Calculated properties

At the r2SCAN+U+rVV10 level, CoMn2O6 (space group No. 12) shows a 44 component of the elastic stiffness tensor in Voigt notation of 98.3 GPa, a 55 component of the elastic stiffness tensor in Voigt notation of 66.7 GPa, a 66 component of the elastic stiffness tensor in Voigt notation of 44.0 GPa, a 15 component of the elastic stiffness tensor in Voigt notation of 26.5 GPa, a 25 component of the elastic stiffness tensor in Voigt notation of 28.2 GPa and a 35 component of the elastic stiffness tensor in Voigt notation of 104 GPa.
According to DFT-r2SCAN, Hf2ZrFe9 (space group No. 166) has a 11 component of the elastic stiffness tensor in Voigt notation of 291 GPa, a 12 component of the elastic stiffness tensor in Voigt notation of 96.3 GPa, a 13 component of the elastic stiffness tensor in Voigt notation of 90.0 GPa, a 33 component of the elastic stiffness tensor in Voigt notation of 304 GPa, a 44 component of the elastic stiffness tensor in Voigt notation of 82.9 GPa and a 14 component of the elastic stiffness tensor in Voigt notation of 10.0 GPa.
At the r2SCAN+rVV10 level, RbBiSiS4 (space group No. 14) shows a 11 component of the elastic stiffness tensor in Voigt notation of 62.7 GPa, a 12 component of the elastic stiffness tensor in Voigt notation of 11.1 GPa, a 13 component of the elastic stiffness tensor in Voigt notation of 12.7 GPa, a 22 component of the elastic stiffness tensor in Voigt notation of 54.5 GPa, a 23 component of the elastic stiffness tensor in Voigt notation of 7.3 GPa and a 33 component of the elastic stiffness tensor in Voigt notation of 42.7 GPa.
At the DFT-r2SCAN level, Sr2AuIn3 (space group No. 8) shows a 46 component of the elastic stiffness tensor in Voigt notation of 7.2 GPa.
According to DFT-r2SCAN, Hf6PtIn2 (space group No. 189) has a 11 component of the elastic stiffness tensor in Voigt notation of 201 GPa, a 12 component of the elastic stiffness tensor in Voigt notation of 99.7 GPa, a 13 component of the elastic stiffness tensor in Voigt notation of 83.4 GPa, a 33 component of the elastic stiffness tensor in Voigt notation of 192 GPa and a 44 component of the elastic stiffness tensor in Voigt notation of 82.8 GPa.
According to r2SCAN+rVV10, C12H10N2O5Pb (space group Cc) has a 11 component of the elastic stiffness tensor in Voigt notation of 24.5 GPa, a 12 component of the elastic stiffness tensor in Voigt notation of 15.9 GPa, a 13 component of the elastic stiffness tensor in Voigt notation of 20.6 GPa, a 22 component of the elastic stiffness tensor in Voigt notation of 24.8 GPa, a 23 component of the elastic stiffness tensor in Voigt notation of 13.5 GPa and a 33 component of the elastic stiffness tensor in Voigt notation of 36.2 GPa.
At the r2SCAN+U level, Sr6MnIn(BO3)6 (space group No. 2) shows a 45 component of the elastic stiffness tensor in Voigt notation of 4.1 GPa, a 46 component of the elastic stiffness tensor in Voigt notation of 2.6 GPa and a 56 component of the elastic stiffness tensor in Voigt notation of 5.6 GPa.
At the DFT-r2SCAN level, WIr2Pt (space group No. 40) shows a 44 component of the elastic stiffness tensor in Voigt notation of 181 GPa, a 55 component of the elastic stiffness tensor in Voigt notation of 105 GPa and a 66 component of the elastic stiffness tensor in Voigt notation of 136 GPa.
At the r2SCAN+rVV10 level, Ba2Te3 (space group P-1) shows a 11 component of the elastic stiffness tensor in Voigt notation of 44.8 GPa, a 12 component of the elastic stiffness tensor in Voigt notation of 27.6 GPa, a 13 component of the elastic stiffness tensor in Voigt notation of 21.2 GPa, a 22 component of the elastic stiffness tensor in Voigt notation of 39.7 GPa, a 23 component of the elastic stiffness tensor in Voigt notation of 18.6 GPa and a 33 component of the elastic stiffness tensor in Voigt notation of 54.7 GPa.
According to DFT-r2SCAN, bcc Cu (remark: elastically unstable) has a 11 component of the elastic stiffness tensor in Voigt notation of 157 GPa, a 12 component of the elastic stiffness tensor in Voigt notation of 165 GPa and a 44 component of the elastic stiffness tensor in Voigt notation of 112 GPa.
According to DFT-r2SCAN, BaMgPt2In (space group No. 119) has a 11 component of the elastic stiffness tensor in Voigt notation of 105 GPa, a 12 component of the elastic stiffness tensor in Voigt notation of 52.8 GPa, a 13 component of the elastic stiffness tensor in Voigt notation of 68.5 GPa, a 33 component of the elastic stiffness tensor in Voigt notation of 126 GPa, a 44 component of the elastic stiffness tensor in Voigt notation of 26.3 GPa and a 66 component of the elastic stiffness tensor in Voigt notation of 21.5 GPa.
At the r2SCAN+rVV10 level, CuBe2GaTe4 (space group No. 121) shows a 11 component of the elastic stiffness tensor in Voigt notation of 90.9 GPa, a 12 component of the elastic stiffness tensor in Voigt notation of 43.5 GPa, a 13 component of the elastic stiffness tensor in Voigt notation of 44.1 GPa, a 33 component of the elastic stiffness tensor in Voigt notation of 91.5 GPa, a 44 component of the elastic stiffness tensor in Voigt notation of 44.3 GPa and a 66 component of the elastic stiffness tensor in Voigt notation of 43.7 GPa.
According to r2SCAN+rVV10, Cs6SrBr8 (space group No. 148) has a 15 component of the elastic stiffness tensor in Voigt notation of -0.6 GPa.
At the DFT-r2SCAN level, Nd3NiGa10 (space group No. 47) shows a 44 component of the elastic stiffness tensor in Voigt notation of 58.1 GPa, a 55 component of the elastic stiffness tensor in Voigt notation of 63.5 GPa and a 66 component of the elastic stiffness tensor in Voigt notation of 53.5 GPa.
According to DFT-r2SCAN, LaAu5S4 (space group P-1) has a 11 component of the elastic stiffness tensor in Voigt notation of 46.0 GPa, a 12 component of the elastic stiffness tensor in Voigt notation of 25.7 GPa, a 13 component of the elastic stiffness tensor in Voigt notation of 26.9 GPa, a 22 component of the elastic stiffness tensor in Voigt notation of 46.1 GPa, a 23 component of the elastic stiffness tensor in Voigt notation of 37.7 GPa and a 33 component of the elastic stiffness tensor in Voigt notation of 82.3 GPa.
According to DFT-r2SCAN, Y6CSe2S3 (space group No. 12) has a 44 component of the elastic stiffness tensor in Voigt notation of 93.4 GPa, a 55 component of the elastic stiffness tensor in Voigt notation of 45.8 GPa, a 66 component of the elastic stiffness tensor in Voigt notation of 45.4 GPa, a 15 component of the elastic stiffness tensor in Voigt notation of 8.1 GPa, a 25 component of the elastic stiffness tensor in Voigt notation of -10.0 GPa and a 35 component of the elastic stiffness tensor in Voigt notation of -8.5 GPa.
According to r2SCAN+U, Ca2BiMnO6 (space group No. 36) has a 11 component of the elastic stiffness tensor in Voigt notation of 139 GPa, a 12 component of the elastic stiffness tensor in Voigt notation of 29.6 GPa, a 13 component of the elastic stiffness tensor in Voigt notation of 54.2 GPa, a 22 component of the elastic stiffness tensor in Voigt notation of 90.4 GPa, a 23 component of the elastic stiffness tensor in Voigt notation of 51.6 GPa and a 33 component of the elastic stiffness tensor in Voigt notation of 192 GPa.
At the DFT-r2SCAN level, C40 VGe2 shows a 11 component of the elastic stiffness tensor in Voigt notation of 283 GPa, a 12 component of the elastic stiffness tensor in Voigt notation of 58.6 GPa, a 13 component of the elastic stiffness tensor in Voigt notation of 69.5 GPa, a 33 component of the elastic stiffness tensor in Voigt notation of 347 GPa and a 44 component of the elastic stiffness tensor in Voigt notation of 111 GPa.
According to r2SCAN+rVV10, C12H14N2 (space group No. 4) has a 46 component of the elastic stiffness tensor in Voigt notation of -0.2 GPa.
At the DFT-r2SCAN level, CaIrO3 (space group No. 148) shows a 11 component of the elastic stiffness tensor in Voigt notation of 238 GPa, a 12 component of the elastic stiffness tensor in Voigt notation of 176 GPa, a 13 component of the elastic stiffness tensor in Voigt notation of 103 GPa, a 33 component of the elastic stiffness tensor in Voigt notation of 178 GPa, a 44 component of the elastic stiffness tensor in Voigt notation of 59.7 GPa and a 14 component of the elastic stiffness tensor in Voigt notation of 5.0 GPa.
At the r2SCAN+U level, MnAlF5 (space group No. 15) shows a 11 component of the elastic stiffness tensor in Voigt notation of 231 GPa, a 12 component of the elastic stiffness tensor in Voigt notation of 21.3 GPa, a 13 component of the elastic stiffness tensor in Voigt notation of 78.8 GPa, a 22 component of the elastic stiffness tensor in Voigt notation of 111 GPa, a 23 component of the elastic stiffness tensor in Voigt notation of 39.0 GPa and a 33 component of the elastic stiffness tensor in Voigt notation of 161 GPa.
At the r2SCAN+rVV10 level, SrIn2Te2Se2 (space group Cccm) shows a 11 component of the elastic stiffness tensor in Voigt notation of 74.1 GPa, a 12 component of the elastic stiffness tensor in Voigt notation of 17.0 GPa, a 13 component of the elastic stiffness tensor in Voigt notation of 12.4 GPa, a 22 component of the elastic stiffness tensor in Voigt notation of 45.3 GPa, a 23 component of the elastic stiffness tensor in Voigt notation of 13.8 GPa and a 33 component of the elastic stiffness tensor in Voigt notation of 49.4 GPa.
According to DFT-r2SCAN, Ca2Mg(PO4)2·2H2O (space group P-1) has a 44 component of the elastic stiffness tensor in Voigt notation of 51.1 GPa, a 55 component of the elastic stiffness tensor in Voigt notation of 45.7 GPa, a 66 component of the elastic stiffness tensor in Voigt notation of 53.2 GPa, a 14 component of the elastic stiffness tensor in Voigt notation of 1.9 GPa, a 15 component of the elastic stiffness tensor in Voigt notation of 0.6 GPa and a 16 component of the elastic stiffness tensor in Voigt notation of -12.6 GPa.
At the DFT-r2SCAN level, Sr6Ge2N (space group No. 14) shows a 46 component of the elastic stiffness tensor in Voigt notation of 0.3 GPa.